First-principles data

Compound; Space group; Method; Result
Ba2ZnGa2; Immm; DFT (r2SCAN); "Vzz(Ba) 3.53 ×10²¹ V/m²; η of the EFG at Ba 0.98; modulus of the barium nuclear quadrupole coupling e²Qq/h 20.2 MHz; highest-frequency Ba NQR line 11.6 MHz; Vzz(Zn) -7.46 ×10²¹ V/m²; η of the EFG at Zn 1"
LaY2N3; C2/m, no. 12; DFT (r2SCAN); valence-band separation Ev1 − Ev2 0.00 eV
Sc3Pt2AuIn3; P-62m, no. 189; DFT (r2SCAN); DOS at the Fermi level (SOC included) 0.33 per eV per atom
SnSb2F8; C2/m, no. 12; hybrid DFT (HSE06); calculated VBM–CBM gap 4.43 eV
CrRh6Ir2; C2/m, no. 12; DFT (r2SCAN); "mean atoms-in-molecules (AIM) charge on Cr 1.06 e; mean atoms-in-molecules (AIM) charge on Rh -0.07 e; mean atoms-in-molecules (AIM) charge on Ir -0.33 e"
Fe3RuIr4; Pmma, no. 51; DFT (r2SCAN); electronic density of states at the Fermi level N(EF) 0.70 per eV per atom
Y2IrZn16; R3m, no. 160; DFT (r2SCAN); "ε″ (interband, 0.5 eV) 122; ε″ (interband, 0.75 eV) 70; ε″ (interband, 1 eV) 55; ε″ (interband, 1.25 eV) 36; ε″ (interband, 1.5 eV) 26; ε″ (interband, 2 eV) 19"
Rb2Cu2US4; C2/m, no. 12; DFT (r2SCAN); effective electron mass in the b direction 5.3 m0
Zn2VO4; C2/m; r²SCAN+U; "hole eff. mass (b direction) 1.1 m0; hole eff. mass (6° from a) 3.3 m0; effective hole mass along a direction tilted 6° from the normal to the a–b plane 13 m0"
CoNi3Pt12; P4/mmm, no. 123; DFT (r2SCAN); "number of electrons in occupied 3d states per Co atom 7.5; mean energy of the filled cobalt 3d states measured from the Fermi level -2.82 eV; number of electrons in occupied 3d states per Ni atom 8.7; mean energy of the filled nickel 3d states measured from the Fermi level -2.08 eV; number of electrons in occupied 5d states per Pt atom 8.9; mean energy of the filled platinum 5d states measured from the Fermi level -3.63 eV"
Fe5CoPt4; Pmmm; DFT (r2SCAN); "Co spin moment magnitude (with SOC) 1.92 μB; Pt spin moment magnitude (with SOC) 0.43 μB; total spin magnetic moment with spin-orbit coupling 19.16 μB per formula unit"
TiFe5; Cmmm; DFT (r2SCAN); "small-sphere absorption in water over the 400–700 nm range 12 μm²/μm³; small-sphere absorption in water over the 700–1350 nm range 5.0 μm²/μm³"
Ba2Hf3S8; C2/m, no. 12; r²SCAN+rVV10; "rate of change of the band gap with pressure -13.9 meV/GPa; calculated band-gap deformation potential dE_g/d ln V 0.75 eV; calculated derivative of the smallest direct gap with respect to ln V 1.58 eV; bulk modulus (K) 54.2 GPa"
CsNaLiBr3; Cmcm, no. 63; hybrid DFT (HSE06); calculated VBM–CBM gap 5.77 eV
Ba2Sr(AsO4)2; R-3m, no. 166; DFT (r2SCAN); valence-band separation Ev1 − Ev2 0.00 eV
SrV13O18; P1, no. 1; r²SCAN+U; "electron DOS mass mde 10 m0; conduction band effective density of states Nc at 300 K 8.3e+20 per cm³; CB1–CB2 separation within the CBM spin channel 0.01 eV; hole effective mass 15 m0; hole density-of-states effective mass 9.7 m0; Nv at 300 K 7.6e+20 per cm³"
La3Pt4Al4; Immm; DFT (r2SCAN); "elastic tensor component C44 30.6 GPa; elastic tensor component C55 19.2 GPa; elastic tensor component C66 74.3 GPa"
LiSr2AlSi2; Ibam, no. 72; DFT (r2SCAN); "Sr 4d PDOS at EF (states/eV/Sr atom) 0.041; Al 3p PDOS at EF (states/eV/Al atom) 0.016; Si 3p PDOS at EF (states/eV/Si atom) 0.061"
ZrTaOs; Imma, no. 74; DFT (r2SCAN); "small-sphere absorption in water over the 400–700 nm range 11 μm²/μm³; small-sphere absorption in water over the 700–1350 nm range 3.6 μm²/μm³"
Ag9In2Sn; P4/mmm; DFT (r2SCAN); "reflectance at 450 nm 62 %; reflectance at 550 nm 80 %; reflectance at 633 nm 88 %; reflectance at 650 nm 89 %"
K2Cr2SiSe6; C2/m, no. 12; r²SCAN+rVV10; ΔEf -0.96 eV/atom
Ta2CSe2; P-3m1, no. 164; hybrid DFT (HSE06); calculated band gap with SOC 0.00 eV
Rb2KPuF6; P2_1/c, no. 14; hybrid DFT (HSE06); calculated VBM–CBM gap 3.63 eV
HfRhPdZn; I-4m2, no. 119; DFT (r2SCAN); "ε″ (interband, 3 eV) 13; ε″ (interband, 5 eV) 12"
Ca2PbCuF8; P-1, no. 2; r²SCAN+U; "Cu spin moment magnitude (with SOC) 0.79 μB; total spin magnetic moment with spin-orbit coupling 1.00 μB per formula unit"
Cr2V2OF6; Fd-3m, no. 227; r²SCAN+U; "mean atoms-in-molecules (AIM) charge on Cr 1.55 e; mean atoms-in-molecules (AIM) charge on V 1.61 e; mean atoms-in-molecules (AIM) charge on O -1.36 e; mean atoms-in-molecules (AIM) charge on F -0.83 e"
Ag2FeScO4; P-3m1, no. 164; r²SCAN+U; "Pugh's ductility index (B/G) 3.59; P-wave velocity VP 5.68 km s⁻¹; S-wave velocity VS 2.56 km s⁻¹; Debye sound velocity vD 2.89 km s⁻¹; Debye temperature (ΘD) 364 K; minimum lattice contribution to the thermal conductivity 1.1 W/(m K)"
Ag7ZnF12; R-3, no. 148; DFT (r2SCAN); "shortest Zn–F bond length 2.03 angstrom; shortest Ag–F bond length 2.18 angstrom"
Ca3Ni2Ga4; C2/m, no. 12; DFT (r2SCAN); "shear modulus G 33.1 GPa; tensile modulus 84.4 GPa; negative ratio of transverse to axial strain 0.27; calculated density 4.72 g/cm^3; bulk modulus (K) 61.0 GPa; elastic anisotropy (universal index) 1.7"
CuGa5; P21/m; DFT (r2SCAN); "number of electrons in occupied 3d states per Cu atom 9.7; mean energy of the filled copper 3d states measured from the Fermi level -4.00 eV; number of electrons in occupied 4s states per Ga atom 1.1; mean energy of the filled gallium 4s states measured from the Fermi level -6.12 eV; number of electrons in occupied 4p states per Ga atom 2.0; mean energy of the filled gallium 4p states measured from the Fermi level -4.17 eV"
Pt3CuBe2; P4/mmm; DFT (r2SCAN); "Pt 5d PDOS at EF (states/eV/Pt atom) 0.26; Cu 3d PDOS at EF (states/eV/Cu atom) 0.17"
ScPtGaSi; Cmc2_1, no. 36; DFT (r2SCAN); "Vzz(Sc) 2.01 ×10²¹ V/m²; η of the EFG at Sc 0.98; modulus of the scandium nuclear quadrupole coupling e²Qq/h 10.7 MHz; highest-frequency Sc NQR line 2.06 MHz; Vzz(Ga) 2.56 ×10²¹ V/m²; η of the EFG at Ga 0.53"